With DD-PBE0 on HSE06 geometries, we obtain for V_O–V_O in θ-Al2O3 in C2/m (charge +1, spin 1/2, on the O site with 3 Al at a mean 1.83 Å and the O site with 3 Al at a mean 1.79 Å, about C1 symmetry, nucleus: Al with 5 O at 1.84 to 1.96 Å, 3.48 Å from the atom with the most spin) (remark: this charge is never the stable one) a ²⁷Al quadrupolar coupling constant of 8.64 MHz and a N↑ − N↓ in the atom's Voronoi cell of 0.139 electrons.

With HISS, we obtain for fluorine substituting for oxygen in amorphous indium gallium oxide with In:Ga = 1:2 (O site, originally CN = 3 with r(O–Ga) = 1.81, 1.86 Å and r(O–In) = 2.06 Å) (remark: a learned potential made the glass; not checked against measurements; one site in one model) a Fermi level, counted upwards from the conduction band minimum, at which the ion takes two electrons and parts into a neutral O vacancy and a distant ion (charge +1) of 0.04 eV.

With r2SCAN on r2SCAN+rVV10 geometries, we obtain for an Al atom (in CH3Al; bonded to C, and to 3 Cu of the surface) of the adsorbed product of the step AlMe2* → AlMe* + Me* (earlier: AlMe3 monomer dissociates at its bond to Me) on pristine copper (111) substrate (adsorption density 1.14 nm⁻²) (remark: the product may have lower forms) a Bader charge on Al in the ground state of 1.74 e, an atoms-in-molecules (AIM) charge on Al with the core vacancy present and its charge counted of 0.70 e and an adsorbate's uptake of Bader electrons in response to core ionisation (overstates the charge transfer) of 1.87.

With r2SCAN+rVV10, we obtain for a (001)-oriented polar orthorhombic Hf0.5Zr0.5O2 film (space group Pca2_1) between two short-circuited RuAl(110) electrodes (8 cation planes thick, ordered alloy, CsCl-type RuAl strained to fit the film, abrupt single-domain model, polarization counted from cubic fluorite, with 1 O added for each outermost cation at its top interface, polarized toward the top interface, at the interface that the polarization points toward) (remark: not checked against measurements; the film reconstructed here) an interfacial separation (outermost film cations to first electrode plane) of 2.76 angstrom, an intralayer buckling of the electrode's 1st layer of 0.96 angstrom, an electrode Bader charge (half nearest the interface) of 9.33 e/nm², a mean Bader charge q_Bader of the film's outermost O of -1.36 e and a height of the film's outermost O atom relative to its last cation plane of 1.54 angstrom.

With rev-vdW-DF2, we obtain for the transition state for C diffusion into Sc-terminated ScSi(010) (axes c < a < b, 1.7 C atoms/nm², between its most stable site on the surface and that up to 2.15 Å deep) (remark: run without spin, though it may be magnetic) a C local-mode frequency, lower of two normal to the migration path, host frozen of 472 cm⁻¹ and a higher of the two C vibrational frequencies perpendicular to the path (host atoms fixed) of 766 cm⁻¹.

With G0W0@ωB97X-D3(BJ)//ωB97X-D3(BJ), we obtain for gaseous Sc(NCO)3 (name: tris(isocyanato)scandium) (remark: not checked against measurements) a negative of the energy of occupied level 1 relative to vacuum, counted from the highest, degenerate levels grouped of 11.0 eV, a negative of the energy of occupied level 2 relative to vacuum, counted from the highest, degenerate levels grouped of 11.5 eV, a negative of the energy of occupied level 3 relative to vacuum, counted from the highest, degenerate levels grouped of 15.8 eV, a negative of the energy of occupied level 4 relative to vacuum, counted from the highest, degenerate levels grouped of 16.0 eV, a negative of the energy of occupied level 5 relative to vacuum, counted from the highest, degenerate levels grouped of 16.6 eV and a negative of the energy of occupied level 6 relative to vacuum, counted from the highest, degenerate levels grouped of 17.7 eV.

Calculations on a surface Al atom (bonded to 3 N, and to C of the adsorbate; 0.1 Å above the adsorbate-free surface's top heavy atom) beside intact adsorbed AlEt3 on bare AlN(10-10) (coverage 1.08 per nm²) with HSE06 ΔSCF on r2SCAN+rVV10 geometries (remark: its lab check passed, but had no case like this; partly dissociated, with a bond stretched by over 18%; at best metastable, as a reacted form is lower) yield a binding energy offset of the aluminum 2p3/2 photoemission peak from the substrate's own peak of 0.61 eV.

With harmonic transition-state theory on rev-vdW-DF2, we obtain for the reaction Ru(C6H6)(tmm)* → Ru(tmm)* + C6H6* on Ru(0001) precovered with 7.5 NH per nm² (1.59 nm² cell, tmm: trimethylenemethane) (remark: this method missed its lab check on clean surfaces' barriers; the layer has a lower arrangement that the search missed; the path may rise further; only an estimate, as no saddle converged; may be too fast, as any rise to the separated fragments isn't counted) a log10(k_f/s⁻¹) at 200 °C of 1.9, a log10(k_f/s⁻¹) at 300 °C of 3.8 and a log10(k_f/s⁻¹) at 400 °C of 5.1.

With HSE06 (relaxed in HSE06), we obtain for chlorine interstitial (Cl_i) in a-In-Ga-Zn-O with In:Ga:Zn = 2:3:1 (site mean) (remark: a learned potential made the glass; not checked against measurements; a lower hop is often missed; one hop doesn't show how mobile it is) a minimum migration barrier for a single Cl hop in the -1 charge state of 1.12 eV.

Calculations on the elementary step SiH2I2* → SiHI2* + H* on RuSi(110) (CsCl structure, Ru/Si termination) precovered with 14.4 Si nm⁻² (surface cell area 0.97 nm²) with RPBE//rev-vdW-DF2 (remark: the surface itself rearranges; it binds differently on the clean surface; the clean surface's value is doubtful) yield a change in apparent activation energy relative to the clean surface, both measured from the gas phase of 1.39 eV.

With r2SCAN ΔSCF, we obtain for an O atom (bonded to 3 Hf at 2.04 to 2.13 Å; 2.0 Å from the defect's centre; 3.5 Å into the amorphous HfO2 from the electrode's outer plane) at interstitial H (1.6 Å into the amorphous HfO2 from the electrode's outer plane) in a stack of HfO2 (amorphous) contacted on both sides by TiN(001) (remark: atoms' shifts narrowly missed their lab check; one small model of the interface; the stack has a lower, rebuilt form; includes a wider rearrangement of the stack; atoms move off their sites) an E_B(O 1s, with defect) − E_B(O 1s, same atom without defect) of -0.08 eV.

Calculations on Cd-doped rock-salt MgO (4 Cd replacing Mg in 16 formula units) (one SQS realization, zero-stress geometry, s.g. P1, a ≤ b ≤ c in pseudocubic notation) with r2SCAN+rVV10 (remark: this method missed its lab check) yield a soft-mode frequency along the a axis of 466 cm⁻¹, a soft-mode frequency (E ∥ b) of 160 cm⁻¹, a wavenumber of the soft transverse optical phonon polarised along c of 271 cm⁻¹, an a-axis soft-mode contribution normalized to the a-axis ionic dielectric constant of 0.09, a fractional soft-mode contribution to ε_ion along b of 0.12 and a soft-mode share of the c-axis lattice permittivity of 0.22.

With r2SCAN with half a core hole, we obtain for an O atom (neighbours In at 2.02 Å (which has 5 O), In at 2.09 Å (5 O), In at 2.10 Å (3 O); 2.88 Å from the defect) at an O vacancy (charge 0; the missing O was bonded to 1 In and 2 Zn; nearest metals In at 1.7 Å, Zn at 1.7 Å, Zn at 2.6 Å, In at 3.5 Å and In at 3.6 Å) in amorphous In-Zn oxide (In:Zn = 5:1) (1 eV broadening, energy scale calibrated to ZnO's measured peak) (remark: not checked against measurements; a learned potential made the glass) an O K-edge absorption cross section at the 1st of 4 peaks of 1.04 Mb, a X-ray absorption cross-section σ at the 2nd of 4 O K-edge peaks of 0.83 Mb, a σ_abs at the 3rd of 4 O K-edge peaks of 0.73 Mb and an O K-edge absorption cross section at the 4th of 4 peaks of 0.46 Mb.

With LC-ωPBE-D3(BJ)/SMD//B3LYP-D4 with no outer waters and a literature proton hydration energy, we obtain for [In(C4H4O6)(H2O)4]⁺(aq) + H2O(aq) ⇌ [In(C4H4O6)(OH)(H2O)4](aq) + H⁺(aq) (ligand, in any protonation state: L-tartrate) (remark: the same calculation in ωB97M-V/SMD missed its lab check; the method's mean absolute error on like measurements is 4.1 log units) a pK_a at 25 °C of 4.5.

With HSE06-D3(BJ)//r2SCAN+rVV10, we obtain for the reaction Al(CH3COO)2* + F* + CH3COOH(g) → Al(CH3COO)3* + HF(g) at the added Al atom (originally bonded to 5 F) on AlF3/α-AlF3(01-12) with one AlF3 unit added (1.92 nm² surface cell) (remark: not checked against measurements; a state is an ion pair, not a neutral adsorbed molecule; a state may be metastable) a reaction energy of the ligand's uptake of 0.13 eV.

With r2SCAN, we obtain for zinc-blende SiC (3C, F-43m) with 3.12% Mn substitution on the C sublattice (1.5×10²¹ dopants/cm³) (periodic array of neutral dopants, at the undoped r2SCAN lattice, lowest competing form, site symmetry 3m) (remark: not checked against measurements) an energy relative to the preferred form with site symmetry m of 0.14 eV, a mean bond distance between the manganese atom and its first neighbours of 2.276 angstrom, a smallest interatomic separation between Mn and its nearest neighbors (NN) of 2.107 angstrom, a maximum nearest-neighbour distance of Mn of 2.782 angstrom, a distance of Mn from the ideal lattice position of 1.14 angstrom and a magnetic moment per dopant atom of 1.12 Bohr magnetons.

Calculations on the band of the symmetric N-C stretch of CH3 bonded to N (mixed with the rock of CH3 bonded to N; Si-N stretch of N bonded to two C and Si; one mode per cell) at the reacting site after the step SiMe3(NMe2) → SiMe3* + NMe2* on clean low-quartz SiO2(0001) terminated by siloxane bridges (cell area 1.4 nm²) with rev-vdW-DF2 (remark: not checked against measurements; the product may have lower forms) yield an infrared intensity I_⊥ (per cell, field perpendicular to the surface plane) of 39 km/mol.

Calculations on vacancy-assisted nickel migration in VN in P-6m2 (substitutional on the V site, paired with a V vacancy, chemical potentials limited by the elemental phases or spontaneous vacancy formation, competing compounds neglected) with PBEsol on r2SCAN geometries (remark: the same calculation in r2SCAN missed its lab check; diffusion in real samples may be far faster) yield an E_a for diffusion, equilibrium c_v, V-rich of 6.82 eV and an E_a for diffusion, equilibrium c_v, N-rich of 4.06 eV.

Calculations on the reaction GeH4(g) → GeH3* + H* (dissociative adsorption; GeH3 goes to the In atom and H to the As atom) at two bonded surface atoms (bare In and bare As) on clean InAs(110) (1.57 nm² cell) with transition-state theory on RPBE//r2SCAN+rVV10 (remark: r2SCAN+rVV10 missed its lab check on barriers) yield a log10(rate/s⁻¹) per free site from the gas at 1 Torr, 400 °C of -6.7, a log10(rate/s⁻¹) per free site from the gas at 1 Torr, 550 °C of -4.7 and a log10(rate/s⁻¹) per free site from the gas at 1 Torr, 700 °C of -3.4.

Calculations on the recoil ejection of SiCl from the surface of Si(100)-2×1 fully covered by Cl-Si-Si-Cl dimers (off-normal kick of 25° (from the outward normal, random open azimuth) applied to SiCl as a unit, 9.442 eV, 3 surface Si-Si bonds, Si depth 1.94 Å below the highest atom, 1.18 nm² cell, T = 0 K, single run) with r2SCAN molecular dynamics yield a largest displacement of any substrate atom when the SiCl fragment breaks free of the surface of 1.50 angstrom.

With ωB97X-D3(BJ), we obtain for gaseous Nb(tBu)F4 (name: (tert-butyl)tetrafluoroniobium) a ZPE of 3.562 eV.

With RPBE//rev-vdW-DF2, we obtain for CH3CCH3(ads) → CH3CCH2(ads) + H(ads) on Al/Cu-terminated θ-CuAl2(101) a forward activation barrier from the adsorbed reactant of 1.04 eV.

With transition-state theory on rev-vdW-DF2//r2SCAN+rVV10, we obtain for the etch step *Ga + *AsH2 + HBr(g) → *Ga-Br + AsH3(g) (HBr turning AsH2 into AsH3, with its Br going to Ga; once the site has reacted with 2 HBr) on pristine In0.5Ga0.5As(110) (1.46 nm² surface cell) (remark: not checked against measurements; a lower path may exist; the alloy is an ordered stand-in) a log10(r/s⁻¹) for barrier crossing per vacant site from the gas at 1 Torr and 250 °C of 4.2, a log10(r/s⁻¹) for barrier crossing per vacant site from the gas at 1 Torr and 600 °C of 3.8, a log (base 10) of the forward rate constant in 1/s at 25 °C, with the barrier measured from the start of the path of 3.4, a log (base 10) of the forward rate constant in 1/s at 250 °C, with the barrier measured from the start of the path of 7.6 and a log (base 10) of the forward rate constant in 1/s at 600 °C, with the barrier measured from the start of the path of 9.9.

Calculations on an O atom (neighbours Ga at 1.88 Å (which has 4 O), Ga at 1.96 Å (5 O), Ga at 2.02 Å (5 O); 2.61 Å from the defect) at an O vacancy (charge +2; the missing O was bonded to 1 In and 2 Ga; nearest metals In at 1.8 Å, Ga at 2.2 Å, Ga at 2.5 Å, In at 3.2 Å and Ga at 3.5 Å) in amorphous oxide with a metal composition of In:Ga:Zn = 1:4:1 with r2SCAN ΔSCF (remark: not checked against measurements; a learned potential made the glass; includes a lasting rearrangement of the glass; without the cell's charged background, about 0.2 eV higher per unit of positive charge) yield an O 1s BE shift vs. mean O BE of the defect-free film of 0.08 eV.

Calculations on MgZnO2 (Pmc21) with Nb replacing 12.5% of the Zn atoms, i.e. 2.6×10²¹ Nb atoms per cm³ (long-range-ordered alloy, q = 0 dopant with periodic images, r2SCAN lattice of the undoped host, site point group m, no SOC) with r2SCAN (remark: not checked against measurements; the host is distorted throughout the cell; another form is close in energy, and other methods may prefer it) yield a majority-spin VB edge shift (doped − undoped), lowest split level of -0.508 eV, a spectral weight (SW) of the lowest-energy majority-spin level arising from VBM splitting of 15 %, a doping-induced energy shift of the second-lowest VBM sublevel, majority spin of -0.112 eV and a 2nd-lowest E_v sublevel spectral weight (majority spin) of 49 %.

With r2SCAN ΔSCF, we obtain for an In atom (neighbours O at 2.05, 2.22, 2.24, 2.38 and 2.42 Å; H at 1.80 Å; nearest metal Zn at 2.86 Å; 1.8 Å from the defect) at interstitial H (charge -1; as H on metal; nearest metals In at 1.8 Å, Ga at 2.4 Å, Ga at 2.9 Å, In at 2.9 Å and Zn at 3.0 Å) in amorphous In-Ga-Zn oxide (In:Ga:Zn = 3:2:1) (remark: not checked against measurements; a learned potential made the glass; usually not the lowest form at this charge; without the cell's charged background, about 0.2 eV higher per unit of positive charge) an In 3d BE shift vs. mean In BE of the defect-free film of 0.09 eV.

Calculations on B migration by the interstitial mechanism in TaSi2 in P6222 (at the highest saddle for diffusion in three dimensions, B next to 1 Si and 1 Ta) with r2SCAN yield a lower local-mode energy ħω_⊥ of boron transverse to the path (frozen host) of 51 meV and an energy ħω of the higher of the two B modes transverse to the diffusion path (frozen lattice) of 131 meV.

With r2SCAN on HSE06 geometries, we obtain for In on Zr's site in monoclinic ZrO2 in P21/c (charge +1, spin 1, about C1 symmetry, nucleus: Zr with 7 O at 2.08 to 2.21 Å, 3.75 Å from the atom with the most spin) (remark: a lower, rearranged state exists; the isotropic part is numerically unsure by about 3 MHz; the isotropic part lacks core polarization; in a test radical the isotropic part was over 25% off the all-electron value) a ⁹¹Zr Fermi contact term A_iso of 6.16 MHz.

With DD-PBE0 on HSE06 geometries, we obtain for Cu_i–Sn_Hf in monoclinic HfO2 in P2_1/c (charge 0, spin 1/2, about C1 symmetry, nucleus: Hf with 7 O at 2.02 to 2.26 Å, 3.91 Å from the atom with the most spin) (remark: this charge is never the stable one) a N↑ − N↓ in the atom's Voronoi cell of 0.012 electrons.

Calculations on an H atom (of a hydroxyl; nearest O at 0.997 and 1.69 Å; its O has Zn at 2.01 Å (which has 4 O), Zn at 2.10 Å (4 O), In at 2.15 Å (5 O)) at interstitial H (charge +1; as a hydroxyl; nearest metals Zn at 2.4 Å, Zn at 2.4 Å, Zn at 2.5 Å, Zn at 2.6 Å and Zn at 2.7 Å) in amorphous ternary oxide containing indium and zinc in a mole ratio of 1 to 5 with HSE06 on r2SCAN geometries (remark: such values missed their lab check, which had only other elements; a learned potential made the glass; includes a lasting rearrangement of the glass) yield a ²H quadrupole coupling constant C_Q of 0.202 MHz and an asymmetry parameter η of the electric field gradient tensor of 0.03.

Calculations on a Ge atom (bonded to 4 Cl, and to O of the surface) of intact adsorbed GeCl4 on 0.25 ML O(fcc)/Ir(111)-(2×2) (adsorption density 0.98 nm⁻²) with r2SCAN on r2SCAN+rVV10 geometries (remark: at best metastable, as a reacted form is lower) yield a Bader charge on Ge in the ground state of 1.95 e, an atoms-in-molecules (AIM) charge on Ge with the core vacancy present and its charge counted of 1.82 e and an adsorbate's uptake of Bader electrons in response to core ionisation (overstates the charge transfer) of 0.91.

With r2SCAN+rVV10, we obtain for one Pd atom on unsupported 1H-MoS2 monolayer at 4% biaxial tensile strain with a closest pair of S vacancies split between the two faces (at its adsorption site) a Bader partial charge of palladium of -0.20 e, a Pd magnetic moment (Hirshfeld) of 0.00 Bohr magnetons, a total magnetic moment of 0.0 Bohr magnetons and a nearest-neighbor Pd–Mo distance of 2.64 angstrom.